CaGeN2 (space group P212121) was studied in r2SCAN, where its calculated minimum direct energy gap equals 3.35 eV. CrNi6O8 (space group Fm-3m) was studied in r²SCAN+U, where its formation energy from the elements equals -1.36 eV/atom. MgBeSi (space group P63/mmc) was studied in r2SCAN, where its shear modulus G equals 51 GPa and its Young's modulus of elasticity equals 125 GPa. Within r²SCAN+rVV10, SnCd5Cs2Se8 (space group Cc) is found to have a bulk elastic modulus of 31 GPa. Within r2SCAN, Sn3AgPt2Th2Tm (space group P3m1) is found to have a maximum eigenvalue of the hole effective-mass tensor of 0.70 m_0, a splitting between the top two valence bands at the VBM of 0.00 eV, a smallest separation ΔE_min to the next band for near-edge hole states of 0.00 eV and an energy separation between the VBM and the opposite-spin valence band edge of 0.00 eV. Within r²SCAN+DMFT at 600 K with a fixed double counting, paramagnetic, from the conductivity under 0.5 eV, Y2Mn3Fe (space group R-3m) (double counting: fixed, bands: r2scan, kelvin: 600, wavelength: 5000) is found to have a DMFT plasma frequency from the optical conductivity below 0.5 eV of 3.95 eV. Within HSE06 with spin-orbit coupling where it matters, at 300 K, CdIn3AsSe4 (space group R3m) (carriers: electrons) is found to have a conduction-band DOS effective mass from HSE06 of 0.16 m_0. Cs4LiSn8TeI3Cl16 (space group P1) was studied in HSEsol, where its volume equals 34.7 A^3/atom. Within r2SCAN, SrCsAsO3 (space group P213) is found to have a volume of 22.5 A^3/atom. thallium monoselenide (space group I4/mmm) was studied in r2SCAN, where its shear modulus G equals 15 GPa and its Young's modulus of elasticity equals 40 GPa. dicobalt carbide (space group Pnnm) was studied in r²SCAN, from the optical spectrum, where its Drude plasma frequency equals 2.31 eV. a Pt2Rh(01-11) slab (space group P-3m1) was studied in r²SCAN+D3, where its surface energy σ equals 2.31 J m⁻². Within r2SCAN, LaZn13 (space group Fm-3c) (spin-orbit: if heavy) is found to have a r2SCAN resistivity of a square wire of width 8 nm at 300 K, including any spin-orbit correction of 46.2 micro-ohm cm. Within linear response in r²SCAN, WV5Si2 (space group P-4m2) is found to have an electron-phonon coupling parameter λel-ph of 0.98. Be3Li3As2P (space group Cmme) was studied in r2SCAN, where its bulk elastic modulus equals 59 GPa. In experiments on GaN (hexagonal, P63mc), the refractive index is 2.33 (at 1240 nm, at 1 eV). Within r²SCAN with independent particles and HSE06's gap, at long wavelengths, 4H-GaN (space group P63mc) is found to have an IPA birefringence Δn(0) in the static limit of 0.014 and a zero-frequency IPA refractive index n(0) of 2.23.